Computed values

amorphous InGaZnO<sub>4</sub> with 6.9 OH per 100 Å² of surface, reaction O-[C3H9Si]* + Ru(EtCp)2 → O-Ru(EtCp)* + [C3H9Si]EtCp (Ru(EtCp)2 = bis(ethylcyclopentadienyl)ruthenium) at a full inhibitor layer of (dimethylamino)trimethylsilane (bound by SiMe3(NMe2) + H* → SiC3H9* + C2H7N; 3.4 per nm²), supercell area 1.16 nm², p<sub>gas</sub> = 10 Pa by transition-state theory on HSE06-D3(BJ)//r²SCAN+rVV10 (remark: not checked against measurements; crowded by its periodic images; from a constrained structure, not a true saddle; one patch of a glass that a learned potential made; the slab has a lower form; with estimated vibrations) -> log10 of the rate constant of the reaction from the adsorbed state in s⁻¹ (250 °C) -51.3
amorphous SiO2 with 4.1 OH per nm², reaction O-[C3H9Si]* + Si2Cl6 → O-Si(SiCl3)Cl2* + [C3H9Si]Cl at a full inhibitor layer of (dimethylamino)trimethylsilane (bound by SiMe3(NMe2) + H* → SiC3H9* + C2H7N; 2.8 per nm²), less one molecule per cell,, 1.45 nm² cell, gas at 10 Pa by transition-state theory on optB88-vdW//r²SCAN+rVV10 (remark: not checked against measurements; a higher saddle may lie on the way; one patch of a glass that a learned potential made; the slab has a lower form; with estimated vibrations) -> log10 of the rate constant of the reaction from the adsorbed state in s⁻¹ (400 °C) -6.1
amorphous Si3N4 with 4.3 NH2 and 4.3 NH per nm², reaction [C7H5O2]* + MoCl5 → Cl* + [C7H5O2]MoCl4 at a full inhibitor layer of benzoic acid (bound by PhCOOH + NH2* → C7H5O2* + NH3; 4.3 per nm²), 1.16 nm² cell, gas at 10 Pa by transition-state theory on HSE06-D3(BJ)//r²SCAN+rVV10 (remark: not checked against measurements; from a constrained structure, not a true saddle; its edge-sharing tetrahedra may be unusually reactive; its electronic state is in doubt; one patch of a glass that a learned potential made; the slab has a lower form; with estimated vibrations) -> log10 of the rate constant of the reaction from the adsorbed state in s⁻¹ (400 °C) -20.6
pristine Ru(0001), reaction RuCpEt(CO)2 → Ru(C5H5)Et(CO)* + CO* (RuCpEt(CO)2 = dicarbonyl(cyclopentadienyl)(ethyl)ruthenium) at a full inhibitor layer of bis(dimethylamino)dimethylsilane (bound by SiMe2(NMe2)2 → SiC6H17N2* + ½ H2; 1.9 per nm²), supercell area 1.57 nm², p<sub>gas</sub> = 10 Pa by transition-state theory on rev-vdW-DF2//r²SCAN+rVV10 (remark: not checked against measurements; an unconfirmed saddle; the inhibitors move aside, over an unknown barrier; with estimated vibrations) -> log10 of the rate constant of the reaction from the adsorbed state in s⁻¹ (250 °C) -2.5